With hybrid DFT (HSE06), we obtain for the (110) surface of HfV2O6 in C2/m (6.5 Å film) a VBM depth below vacuum of 6.54 eV.
With HSE12, we obtain for the GeO2(100) surface in Pnma (film 4.8 angstroms in thickness) a VBM depth below vacuum of 8.85 eV.
With GAM, we obtain for a neutral germanium vacancy (3-fold site) in a sheet of Ge2O3 (calculated in a cell of 30 atoms) (remark: doubtful) a VBM depth below vacuum of 6.20 eV.
With hybrid DFT (HSE06), we obtain for the InGa4N2As3(11-20) surface in R3m (film 3.7 angstroms in thickness) a VBM depth below vacuum of 5.93 eV.